DFT results

Formula  Space group  Case  Functional  Remark  Result
dicobalt hexacarbonyl tert-butylacetylene adsorbed on β-Si3N4(0001) with 6.0 F and 6.0 NH per nm²  -  not dissociated, surface concentration 0.67E14 cm-2  r²SCAN+rVV10  -  surface deformation energy 0.02 eV; adsorbate preparation energy 0.02 eV; interaction energy of adsorbate and substrate frozen in their adsorbed geometries -0.94 eV; ΔEc,nl on adsorption (nonlocal dispersion term) -0.67 eV
substrate-free ZrO2 film 6 cation layers thick, cut parallel to the (100) plane of the monoclinic P21/c crystal  -  substitutional NH on O sites, 1 per side per 28 Å² cell  r²SCAN on r²SCAN+rVV10 geometries  not checked against measurements; sensitive to the arrangement of H  magnitude of the vacuum potential step across the slab 0.00 eV
amorphous InGaZnO4  -  Ga atom (bonded to 4 O; 3.72 Å from the defect) at an O vacancy holding one H (charge +1; as H on metal; the missing O was bonded to 2 Ga and 2 Zn; nearest metals Zn at 1.7 Å, Ga at 1.7 Å, Ga at 2.3 Å, Zn at 2.6 Å and Zn at 3.6 Å)  LAK on r²SCAN geometries  such values missed their lab check; a learned potential made the glass  ⁷¹Ga NMR quadrupolar coupling parameter C_Q -23.7 MHz
α-cristobalite SiO2(101) with 4.9 Q3 silanols per nm²  -  etch step (*O)3Si(OH) + COF2(g) → (*O)3SiF + COF(OH)(g) (COF2 replacing OH), 1.63 nm² supercell  ωB97M-V//r²SCAN+rVV10 with a CCSD(T) cluster correction  r2SCAN+rVV10 missed its lab check on barriers  barrier height measured from the adsorbed state 1.42 eV; saddle-point energy relative to the separated reactants 1.00 eV; energy barrier of the back reaction from the adsorbed products 2.41 eV
gaseous MoCl2(OEt)  -  name: dichloro(ethoxo)molybdenum  ωB97M-V without VV10//ωB97X-D3(BJ)  -  total dipole moment 3.36 D
Mo(110), with half a layer of O in threefold hollows (2×1)  -  O atom (in C4H10AlO; bonded to C and Al, and to Mo of the surface) of reacted AlMe2(OiPr) (split into C4H10AlO (on Mo and O) and CH3 (on Mo)), coverage 0.89 per nm²  RPBE ΔSCF on r²SCAN+rVV10 geometries  not checked against measurements; other products may be lower  core-level O 1s binding-energy shift (relative to O bonded to C and Al in gaseous AlMe2(OiPr), after adding the adsorbate-free surface's work function) -0.12 eV
amorphous GaZnO_x (Ga/Zn = 1/2)  -  O atom (bonded to 4 Zn; 3.73 Å from the defect) at interstitial H (charge +1; as a hydroxyl; nearest metals Ga at 2.4 Å, Zn at 2.5 Å, Zn at 2.5 Å, Zn at 2.6 Å and Zn at 2.8 Å)  DFT-r2SCAN  such values missed their lab check; a learned potential made the glass; includes a lasting rearrangement of the glass; the sign means little, as η is near 1  ¹⁷O QCC (C_Q) -2.79 MHz; asymmetry parameter η of the electric field gradient tensor 0.95
ZrAl  Cmcm, No. 63  Zr-rich by 0.2 at.%  RPBE + dilute-defect thermodynamics  the same calculation in r2SCAN missed its lab check on diffusion in compounds  effective activation energy for diffusion via Zr vacancies along the b axis at 300 °C (formation + migration) 5.35 eV; sum of effective formation and migration energies for Al interstitial diffusion along b at 300 °C 4.63 eV; sum of effective formation and migration energies for Zr interstitial diffusion along b at 300 °C 3.97 eV
magnesium replacing aluminum paired with a vacancy of nitrogen at the 180-degree domain wall on (10-10) in wurtzite AlN  -  zigzag IDB*, q = +2, defect sites (0.333, 0.667, 0) and (-0.333, 0.333, 0) in the nonpolar parent cell, 1 defect per 93 Å²  r²SCAN on r²SCAN+rVV10 geometries  not checked against measurements; uncorrected for its images' field, which can attract the wall  trapping energy of the defect at the domain wall, positive if attractive 0.576 eV; abs(ΔE) between the two domains 0.000 eV
gaseous TaFCl4  -  name: tetrachlorofluorotantalum  ωB97X-D3(BJ)  -  θ_max(Cl–Ta–F) 180 deg
monoclinic hafnium oxide  P21/c, No. 14  pair made of interstitial Cu and C substituting for O, charge-state-specific ground-state geometry  DD-r²SCAN  not checked against measurements  ε(0/-) − Ev 3.45 eV; pressure dependence of the (0/-1) level above EV, d(ET − EV)/dP 18 meV/GPa; pressure coefficient of EC − ε(0/-1) -10 meV/GPa
lanthanum and tantalum co-doped Hf0.5Zr0.5O2, monoclinic P21/c polymorph, 6.25% and 6.25% of cation sites respectively  -  unstressed, disorder represented by a single Hf14Zr14La2Ta2O64 quasirandom cell  r²SCAN+rVV10  not checked against measurements  average ion-clamped dielectric constant ε∞ 4.79
zinc-blende AlAs  F-43m  Li on Al's site  DD-RSH-CAM  a further charge may be stable  max. stable charge state q 0.00 e; q_min (lowest stable charge state) -2 e
neutral Li atom interacting with a neutral Ir atom in vacuum  -  lowest-energy state found, zero impact parameter, as a function of c.m. collision energy  scalar-relativistic LDA  not checked against measurements  turning-point distance for a collision energy of 300 eV 0.534 Å; turning-point distance for a collision energy of 1000 eV 0.3526 Å; turning-point distance for a collision energy of 3000 eV 0.2214 Å
iron-doped Hf0.5Zr0.5O2 in the polar Pca2_1 phase, Fe on 18.8% of cation sites with compensating V_O on 4.69% of O sites  -  unstressed, disorder represented by a single Hf13Zr13Fe6O61 quasirandom cell  DFT-HSE06  not checked against measurements; an electronic state is unsure  calculated band gap Eg (counting any defect levels) 3.37 eV
reaction Ti(Cp)* → Ti(cyclo[CCHCHCHCH])* + H* on Si/Ti-terminated C54-TiSi2(131) (axes a < b < c)  -  -  r²SCAN+rVV10//rev-vdW-DF2  this method puts whole depositions too far uphill  reaction energy with each species adsorbed separately 0.51 eV
SiH2(NHtBu)2 adsorbed on amorphous Al2O3 with 7.2 OH per nm²  -  coverage 0.45 per nm², intact  r²SCAN+rVV10  not checked against measurements; one small patch, and a learned potential made the glass; the surface is metastable, as it has a lower form  E_ads (negative for stable adsorption) -1.26 eV
dissociative electron attachment to gas-phase SiHF2I yielding H⁻ and SiF2I  -  -  PBE0-D3(BJ)//ωB97X-D3(BJ)  not checked against measurements  thermodynamic threshold (T = 0 K) 3.16 eV
production of NH2⁻ plus RuCl2 by dissociative attachment of a free electron to vapor-phase RuCl2(NH2)  -  -  CCSD(T)//ωB97X-D3(BJ)  not checked against measurements  thermodynamic threshold (T = 0 K) 1.48 eV
an extra P atom in amorphous TaN  -  relaxed from the largest voids, mean over sites  DFT-r2SCAN  this method missed its lab check; a learned potential made the glass; the glass settled further at some sites; single hops understate the barrier to diffusion  lowest hopping barrier (single jump) 1.72 eV; E_sol at the saddle point of the easiest hop, referenced to bulk P 1.93 eV
gaseous NO3  -  name: the neutral radical of the nitrato ligand  ωB97M-V//ωB97X-D3(BJ)  -  O 2p contribution to the orbital occupied by the extra electron at the optimized anion geometry 100 %; RMS radius of the excess-electron orbital in the relaxed anion 1.5 Å
aqueous-phase [Ge(C3H4O3)(OH)2(H2O)]  -  trigonal bipyramidal, singlet, ligand bound by 1 alcohol O and 1 carboxyl O; ligand, in any protonation state: L-lactate  ωB97M-V/SMD//B3LYP-D4 with 12 explicit outer waters  -  net IAO charge on the outer-sphere waters 0.17 e
amorphous In-Ga-Zn oxide (In:Ga:Zn = 2:2:1)  -  O atom (of a hydroxyl; neighbours Ga at 1.96 Å (which has 5 O), In at 2.37 Å (5 O), In at 2.40 Å (6 O); H at 0.976 Å; 0.98 Å from the defect) at interstitial H (charge +1; as a hydroxyl; nearest metals Ga at 2.4 Å, In at 2.6 Å, In at 2.7 Å, In at 3.0 Å and Ga at 3.3 Å)  r²SCAN with a full core hole  such values missed their lab check; a learned potential made the glass; includes a lasting rearrangement of the glass  defect-induced shift of the same atom's O K-edge onset 1.94 eV; O K-edge XAS spectral centroid relative to that of the same atom in the absence of the defect 0.79 eV
CaIr3Si7  R-3c  r2SCAN structure  LAK + Boltzmann transport with a constant mean free path  the same calculation in r2SCAN missed its lab check  initial slope dρ_H/dB of the ordinary Hall resistivity for B ∥ a at 295 K (negative if electron-like) 3.06 ×10⁻¹⁰ m³/C; low-field ordinary Hall coefficient RH at 295 K for B ∥ c 8.08 ×10⁻¹⁰ m³/C; directional mean of the ordinary Hall coefficient for ωcτ ≪ 1 at 295 K (RH < 0 for electrons) 4.74 ×10⁻¹⁰ m³/C